| formula | symmetry | case | theory | remark | result |
|---|---|---|---|---|---|
| Ti2Pt6Cu3Ag | Cm | - | HSE06 | - | computed band gap 0.00 eV |
| Th3P4-type Th3Sb4 | - | point defect Ge(Sb), 1 in 16 | r2SCAN | - | lattice constant a 9.431 Å; mean distance from the doped site to its 9 nearest neighbours 3.304 Å; change in volume per atom -1.051 % |
| KRbGeI4 | Cmcm | - | r2SCAN | - | hole mass (harmonic mean over directions) 0.128 m_e |
| La2Pd4NiSb3 | P-4m2 | point defect V(La) (q = 0), 30-atom cell | r2SCAN | - | mean outward shift of the defect site's first shell of neighbours 0.010 Å; largest shift of a host atom 0.516 Å |
| Cs2FeF6 | P-3m1 | (11-20) surface plane, 12.2 Å film | r2SCAN | - | mean distance to the nearest neighbour 2.082 Å; distance between the film's outermost nuclei 11.41 Å; shortest distance between two atoms 1.753 Å |
| CsKMnCl4Br2 | I-4m2 | - | PBEsol+DMFT | - | largest lasting moment of a d shell in the paramagnet 3.261 μB; largest instantaneous moment of a d shell 3.472 μB |
| HgGaTeI | P3m1 | - | optB88-vdW | - | mean electron effective mass 0.12 m_e |
| K2LaRuO6 | Fm-3m | Rb substituting for K, 1 in 6 | r2SCAN | - | density of states within about 0.4 eV of the Fermi level 0.495 states/eV per atom |
| Y2S3 | Pnma | (010) surface plane, 5.7 Å film | LDA | - | electron affinity 4.19 eV |
| Sr3Cu2O5 | Immm | - | MACE-MPA-0 (machine-learned potential) | without LO-TO splitting | highest zone-center phonon frequency 476 cm-1 |
| LiF2H | R-3m | point defect V(H) (q = 0), 32-atom cell, from the pure elements | r2SCAN | - | formation energy 3.97 eV |
| Y6GaTe5 | C2/m | point defect V(Y) (q = 0) (site 1 of 2), 36-atom cell | r2SCAN | - | density of states within about 0.4 eV of the Fermi level 0.361 states/eV per atom |
| CrB4 | Immm | point defect P(B), 1 in 24 | LDA | - | density of states within about 0.4 eV of the Fermi level 0.161 states/eV per atom |
| SrYAl4 | F-43m | - | PBEsol | - | density of states within about 0.4 eV of the Fermi level 0.532 states/eV per atom |
| Sr2PbO4-type Cd2SnO4 | - | point defect Ca(Sn), 1 in 4 | AK13 | - | net spin moment of the cell 2 μB; largest spin moment on one atom 0.229 μB |
| PtAuAgZn | P4mm | Ni substituting for Pt, 1 in 8 | LDA | doubtful: it includes the strain energy of another functional's geometry | substitution energy 0.63 eV |
| LaCo2B2 | I4/mmm | (100) surface plane, 7.1 Å film | WC | doubtful: it includes the strain energy of another functional's geometry | surface energy 2.40 J/m2 |
| ScCu2Zn10 | P-1 | neutral Zn vacancy (12-fold site), 26-atom cell, from the pure elements | PBEsol | - | formation energy 1.16 eV |
| Ba3Ge2Si2 | Immm | point defect V(Ge) (q = 0), 35-atom cell, from the pure elements | r2SCAN | - | formation energy 1.62 eV |
| LiAgHgSiSe4 | Pc | - | PBEsol | - | mean electron effective mass 0.14 m_e |
| Hf3CSb | Cmcm | point defect Cl(C), 1 in 6 | rMS-RPBEl | - | density of states within about 0.4 eV of the Fermi level 0.396 states/eV per atom |
| Sr2Ag2In | C2/c | (010) surface, 9.1 Å film | HSE06 | - | density of states within about 0.2 eV of the Fermi level 0.510 states/eV per atom |
| CsLaPbF6 | P3 | point defect Li(i) (q = 0), 27-atom cell, from the pure elements | PBEsol | - | formation energy 0.09 eV |
| SnGeSi6 | Amm2 | - | HISS | - | computed widest gap near the Fermi level 0.808 eV; computed gap between filled and empty levels 0.808 eV |